Computed values

With SCAN, we obtain for the neutral germanium vacancy (VGe) in Heusler FeCo₂Ge (supercell of 32 atoms) a total magnetic moment per cell of 44 Bohr magnetons and a largest atomic spin magnetic moment of 3.035 Bohr magnetons.
With GGA-PBEsol, we obtain for the (100) surface of Hf4AuZn in C2/m (5.7 Å film) a DOS within ~0.2 eV of E_F of 2.097 states/eV per atom.
Calculations on substitutional antimony on the arsenic site (SbAs) in In₃P₂As in I-4m2 (sublattice concentration 1/5) with GGA-PBEsol yield a ΔE_sub of 0.48 eV.
With GGA-PBEsol, we obtain for a neutral indium-on-arsenic antisite defect (InAs) in zinc-blende InAs (supercell of 32 atoms) (remark: doubtful: the moment doesn't fit the electron count, so bands are partly filled on this k-mesh) a total magnetic moment per cell of 0.962 Bohr magnetons and a largest atomic spin magnetic moment of 0.242 Bohr magnetons.
Calculations on a (110) film of YScInN3 (about 10 Å thick, with Al for the outermost Y) with GGA-PBE yield a CBM depth below vacuum of 3.92 eV.
With r²SCAN, we obtain for Si₃C (11-20) in R3m (6.6 Å thick) a DOS within ~0.2 eV of E_F of 0.201 states/eV per atom.
With GGA-PBE, we obtain for a 2D slab of ZrSn₂S₆ an ionization energy of 6.86 eV.
Calculations on a neutral S-on-Sn antisite in a sheet of SnS2 (36-atom cell, Sn-rich) with MACE-MPA-0 (machine-learned potential) yield a ΔE_f of 3.81 eV.
With GGA-PBEsol, we obtain for GdYPt₂Bi₂ in R3m a largest atomic spin magnetic moment of 6.816 Bohr magnetons.
Calculations on the (110) surface of HfZrC2 in P4/mmm (7.0 Å film) with GGA-PBEsol yield a surface energy per unit area of 1.92 J/m^2.
With rVV10, we obtain for a 2D slab of C in Fmmm (4 layers thick) an average nearest-neighbor distance of 1.426 Å, a geometric thickness (center to center of the outermost atoms) of 10.23 Å and a mean layer spacing of 3.411 Å.
With r2SCAN+D3(BJ), we obtain for substitutional sulfur on the chlorine site (SCl) in CsKHCl in P4mm (sublattice concentration 1/8) (remark: doubtful: it includes the strain energy of another functional's geometry) a ΔE_sub of 3.18 eV.
With r²SCAN, we obtain for a 2D slab of WSSe in R3m (3 layers thick) (remark: doubtful) a CBM depth below vacuum of 5.51 eV.
With GGA-PBE, we obtain for Zn₆Se₂STe₃ in P31m an E_form of -0.56 eV per atom.
Calculations on substitutional tantalum on the tungsten site (TaW) in hP12-WB₂ (dopant: Ta, 25%) with GGA-PBE (remark: doubtful: the average over energy may be far from the value at the Fermi level itself, and can even change the other way) yield a DOS within ~0.4 eV of E_F of 0.271 states/eV per atom.
Calculations on TiGeSi (010) in Fdd2 (4.3 Å thick) with GGA-PBEsol yield a DOS within ~0.2 eV of E_F of 0.757 states/eV per atom.
With r²SCAN, we obtain for ZrGeHf₄O₁₂ in I222 (remark: doubtful) a hole effective mass (harmonic mean over directions) of 2.764 m_e.
Calculations on zinc-blende CdO (110) (10.8 Å thick) with GGA-PBE yield a computed E_gap of 0.46 eV. Experimentally, bulk CdO (phase not stated) has a band gap of 0.84 eV (low-temperature data where available).
Calculations on the (10-10) surface of NaBaP in P-62m (6.8 Å film) with HSE06@PBE yield a computed E_gap of 1.09 eV.
Calculations on the neutral oxygen vacancy (VO) (site 8 of 14) in SiO₂ in Cm (supercell of 36 atoms) with HSE06@PBE yield a computed widest gap in the density of states around E_F of 6.547 eV and a computed occupied-unoccupied gap of 6.547 eV. In the lab, undoped SiO2 (phase not stated) shows a band gap of 9.0 eV (300 K).
With rSCAN, we obtain for CsCl-type LiAg (110) (13.5 Å thick) a DOS within ~0.2 eV of E_F of 0.301 states/eV per atom.
With GGA-PBE, we obtain for a neutral aluminum-on-lead antisite defect (AlPb) in LaAl₂Pb₂ in P-3m1 (supercell of 30 atoms) a DOS within ~0.4 eV of E_F of 0.484 states/eV per atom.
With LDA, we obtain for a 2D slab of MoSTe in P6₃mc (5 layers thick) a cleaving energy of 0.55 J/m^2.
Calculations on substitutional gallium on the germanium site (GaGe) (site 3 of 3) in ordered Pd₂Ge₀.₅Si₀.₅ in P-6 (sublattice concentration 1/6) with GGA-PBE yield a ΔE_sub of -0.29 eV.